{"formula": "α-cristobalite SiO2(101) surface with 4.9 single silanol groups per nm²", "case": "gain peak (mostly the antisymmetric N-C stretch of CH3 bonded to N) in the infrared difference spectrum (after less before, reacting groups only, field normal to the surface, 20 cm-1 line width) of the step O-SiMe3* + Sn(NMe2)4 → O-Sn(NMe2)3* + SiMe3(NMe2) (earlier: SiMe3(NMe2) binds at O-H and loses NMe2 as HNMe2), in-plane cell area of 1.6 nm²", "xc": "r2SCAN+rVV10", "remark": "such values missed their lab check in r2SCAN+rVV10; the product may have lower forms", "harmonic wavenumber [cm-1]": 1184}
{"formula": "clean Ru(0001)", "case": "band of the torsion of CH3 bonded to N (the lower in wavenumber of 2 such; 2 modes per cell) at the reacting site after the step Ta(NMe2)5 → Ta(NMe2)4* + NMe2*, in-plane cell area of 1.0 nm²", "xc": "rev-vdW-DF2", "remark": "such values missed their lab check in r2SCAN+rVV10; the product may have lower forms", "harmonic wavenumber (intensity-weighted mean) [cm-1]": 318}
{"formula": "bare (0001) facet of β-phase Si3N4", "case": "band of the antisymmetric C-H stretch of CH3 bonded to Si (the higher in wavenumber of 2 such; 2 modes per cell) at the reacting site after the step SiMe3(NMe2) → SiMe3* + NMe2*, in-plane cell area of 1.5 nm²", "xc": "rev-vdW-DF2", "remark": "such values missed their lab check in r2SCAN+rVV10; the product may have lower forms", "harmonic wavenumber (intensity-weighted mean) [cm-1]": 3104}
{"formula": "otherwise hydrogen-terminated Si(110) surface", "case": "gain peak (mostly the Si-H stretch of SiH bonded to three Si; the higher in wavenumber of 2 such) in the infrared difference spectrum (after less before, reacting groups only, field normal to the surface, 20 cm-1 line width) of the step Ga(CH3)3(g) → Ga(CH3)2* + CH3* (at two bonded surface atoms (bare Si and bare Si)), in-plane cell area of 1.3 nm²", "xc": "r2SCAN+rVV10", "remark": "the product may have lower forms", "harmonic wavenumber [cm-1]": 2137}
{"formula": "monoclinic HfO2(001) after amination, bearing bridging NH2 at 3.8 nm⁻² and bridging OH at 3.8 nm⁻²", "case": "band of the twist of NH2 bonded to two Hf (mixed with the wag of NH2 bonded to two Hf; 2 modes per cell) at the reacting site before the step N-H* + MoO2Cl2 → N-MoO2Cl* + HCl, in-plane cell area of 1.1 nm²", "xc": "PBEsol", "remark": "such values missed their lab check in r2SCAN+rVV10", "harmonic wavenumber (intensity-weighted mean) [cm-1]": 669}
{"formula": "zinc-blende GaAs", "sg": "F-43m", "case": "N on As's site next to S on As's site, charge +1, Cs symmetry, local vibrational mode: the 2nd highest of 3", "xc": "RPBE at r2SCAN's lattice", "remark": "the cell may be too small", "harmonic wavenumber (64-site cell, one k-point) [cm-1]": 450}
{"formula": "amorphous InGaZnO4 with a surface OH density of 6.9 nm⁻²", "case": "loss peak (mostly the umbrella of CH3 bonded to Sn) in the infrared difference spectrum (after less before, reacting groups only, field normal to the surface, 20 cm-1 line width) of the step O-SnMe3* + H2O → O-SnMe2(OH)* + CH4 (earlier: SnMe4 binds at O-H and loses Me as CH4), in-plane cell area of 1.2 nm²", "xc": "r2SCAN+rVV10", "remark": "such values missed their lab check in r2SCAN+rVV10; one small patch, and a learned potential made the glass; the product may have lower forms", "harmonic wavenumber [cm-1]": 1207}
{"formula": "GaN(0001), with three Cl for every four top Ga atoms", "case": "band of the Ga-Cl stretch of Cl bonded to Ga (3 modes per cell), in-plane cell area of 1.0 nm²", "xc": "PBEsol", "remark": "the slab has an unscreened polarization field; less sure, as it couples to atoms that were held", "harmonic wavenumber (intensity-weighted mean) [cm-1]": 396}
{"formula": "3C-gallium phosphide", "case": "N_P–O_P, charge -1, C1 symmetry, local vibrational mode: the 2nd highest of 5", "xc": "HSE06 at r2SCAN's lattice", "remark": "the cell may be too small", "harmonic wavenumber (64-site cell, one k-point) [cm-1]": 525}
{"formula": "clean Co(0001)", "case": "band of the Co-O stretch of O bonded to three Co and Mo (mixed with the Mo-O stretch of O bonded to three Co and Mo; one mode per cell) at the reacting site after the step MoOCl4 → MoOCl3* + Cl*, in-plane cell area of 0.8 nm²", "xc": "rev-vdW-DF2", "remark": "such values missed their lab check in r2SCAN+rVV10; the product may have lower forms", "harmonic wavenumber [cm-1]": 543}
{"formula": "3C-SiC(001)-2×1 surface, H-covered apart from the reacting site", "case": "band of the bend of SiH bonded to two C and Si (the lower in wavenumber of 2 such; one mode per cell) beside the reacting site before the step C2H2(g) → C2H2* (at the two atoms of one dimer (bare Si and bare Si)), in-plane cell area of 1.5 nm²", "xc": "r2SCAN+rVV10", "remark": "less sure, as it couples to atoms that were held", "harmonic wavenumber [cm-1]": 651, "harmonic wavenumber with D in place of H [cm-1]": 486}
{"formula": "clean Rh(111)", "case": "band of the Rh-O stretch of O bonded to Mo and Rh (2 modes per cell) at the reacting site after the step MoO2Cl2 → MoO2Cl* + Cl*, in-plane cell area of 1.0 nm²", "xc": "PBEsol", "remark": "such values missed their lab check in r2SCAN+rVV10; the product may have lower forms", "harmonic wavenumber (intensity-weighted mean) [cm-1]": 378}